Simulation summary

r2SCAN+rVV10 gives the reaction RuCpEt(CO)2 → Ru(C5H5)Et(CO)* + CO (RuCpEt(CO)2 = dicarbonyl(cyclopentadienyl)(ethyl)ruthenium) on amorphous SiO2 with 4.1 OH per nm² (1.45 nm² cell) (remark: one patch of a glass that a learned potential made; the slab has a lower form) a newly formed Ru-O bond length in the product of 2.29 Å.